Simulation summary

Calculations on the La-Ir-Pd compound La4Ir2Pd in C2/m, #12 with r2SCAN meta-GGA yield a real dielectric function ε1(633 nm) of -0.64 and an imaginary permittivity ε″ at 633 nm of 12.
With r2SCAN+rVV10, we obtain for the potassium sodium thallium bromide KNa2Tl3Br6 in C2/m, #12 a conduction-band effective mass of 0.78 m_0.
With r2SCAN meta-GGA, we obtain for the Sc-Zr-Pt-Ga compound ScZrPtGa in Amm2, #38 a Fermi-level density of states of 0.68 per eV per atom.
With r2SCAN+U, we obtain for MnTeO3 in Pnma a rigidity modulus of 44.5 GPa, a Young's modulus of elasticity of 114 GPa, a Poisson's ratio ν of 0.28, a calculated density of 5.83 g/cm3, an incompressibility K of 85.3 GPa and a universal anisotropy factor AU of 0.37.
Calculations on the Ca-Au-Ga compound Ca5Au2Ga2 in Cmce, #64 with r2SCAN meta-GGA yield a Ca 3d partial density of states at the Fermi level per eV per Ca atom of 0.52, an Au 5d partial density of states at the Fermi level per eV per Au atom of 0.030, a Ga 4s partial density of states at the Fermi level per eV per Ga atom of 0.040 and a Ga 4p partial density of states at the Fermi level per eV per Ga atom of 0.83.
With r2SCAN meta-GGA, we obtain for the gadolinium scandium oxide Gd3Sc5O12 in Ia-3d, #230 a 5d orbital population per Gd atom (occupied states) of 1.1, a centroid of the occupied Gd 5d PDOS (E_VBM = 0) of -2.09 eV, a 4f orbital population per Gd atom (occupied states) of 7.1, a centroid of the occupied Gd 4f PDOS (E_VBM = 0) of -2.21 eV, a 3d orbital population per Sc atom (occupied states) of 1.2 and a centroid of the occupied Sc 3d PDOS (E_VBM = 0) of -1.90 eV.
With r2SCAN meta-GGA, we obtain for ordered Sr0.2Ca0.8Au in P4/mmm, #123 a R(450 nm) of 41 %, a R(550 nm) of 34 %, a R(633 nm) of 59 % and a R(650 nm) of 63 %.
Calculations on the potassium thallium fluoride K3TlF4 in Amm2, #38 with r2SCAN meta-GGA yield a 2p orbital population per F atom (occupied states) of 5.7 and a centroid of the occupied F 2p PDOS (E_VBM = 0) of -3.12 eV.